formula, system, theory, r(Cu–N) for the bond being broken [Å], Mayer bond index of the breaking Cu···N bond, r(H–Si) for the bond being broken [Å], Mayer bond index of the breaking H···Si bond, r(Cu–Si) for the bond being formed [Å], Mayer's bond order for the nascent copper-silicon bond
transition state of the gas-phase silylation Cu(iPr-amd) + SiHCl3 → Cu(SiCl3) + HiPr-amd, "singlet path; HiPr-amd: N,N'-diisopropylacetamidine, iPr-amd: N,N'-diisopropylacetamidinate", ωB97X-D3(BJ), 1.88, 0.73, 1.64, 0.79, 2.64, 0.16